According to GGA-PBEsol, the (10-10) surface of ScAuSn (space group P6_3mc) (11.8 Å film) has a calculated band gap of 0.00 eV.

According to HSE, SrMgIrGe2 (space group I-4m2) has a density of states within about 0.4 eV of the Fermi level of 0.460 states/eV per atom.

According to r2SCAN+SOC, the (100) surface of Zr2IrPtSi2 (space group Pmn21) (7.8 Å film) has a work function of 4.43 eV.

At the r²SCAN level, HfMoSi (space group P31m) shows a lattice constant a of 7.028 Å and a lattice constant c of 3.454 Å.

According to HSE, the (110) surface of CoPt4Ni (space group P4/mmm) (7.7 Å film) (remark: doubtful: it includes the strain energy of another functional's geometry) has a surface energy of 2.00 J/m2.

At the vdW-DF3-opt1 level, the (10-10) surface of Sc3CoAl3Sn2 (space group P-62m) (18.0 Å film) (remark: doubtful: it includes the strain energy of another functional's geometry) shows a surface energy of 1.21 J/m2.

According to HSE, a neutral Nb_Mo center in NbMoPt2Al4 (space group Pmm2) (32-atom cell) (remark: doubtful: a reported test of magnetic order or of stability may not show what is said of it) has a density of states within about 0.4 eV of the Fermi level of 0.400 states/eV per atom.

At the HSE level, a Si_As center (next to 6 Hf) in Hf3ZrBi2As2 (space group P3m1) (1 in 8) shows a substitution energy of 0.70 eV.

According to r2SCAN+SOC, Zr substituting for Sc in Sc2Hf2Co3 (space group R-3m) (1 in 8) has a density of states within about 0.4 eV of the Fermi level of 0.524 states/eV per atom.

At the r2SCAN+SOC level, AgSn2InTe4 (space group P2/m) shows a density of states within about 0.4 eV of the Fermi level of 0.357 states/eV per atom.

According to r²SCAN, a Mo_Al center (site 2 of 2) in D022 TiAl3 (1 in 27) has a substitution energy of 1.35 eV.

At the HSE level, a neutral V_Sb center in Au3In2Sb (space group C2/m) (36-atom cell, from the pure elements) (remark: doubtful: it includes the strain energy of another functional's geometry) shows a defect formation energy of 0.83 eV.

At the HSE06+D3(BJ) level, Pt4SeS5Te2 (space group P1) (remark: doubtful: it includes the strain energy of another functional's geometry) shows an energy of formation of -0.46 eV/atom.

At the r²SCAN level, Cd substituting for Fe in Cs2RbFeF6 (space group Fm-3m) (1 in 4) (remark: doubtful: it includes the strain energy of another functional's geometry) shows a substitution energy of 3.83 eV.

At the GGA-PBEsol level, Cu substituting for Ag in AgAl3As2Te2 (space group P-4m2) (1 in 4) shows a substitution energy of -0.02 eV.

According to HISS, the (010) surface of BiAsS3 (space group Pnma) (3.8 Å film) has a calculated smallest direct gap of 3.282 eV.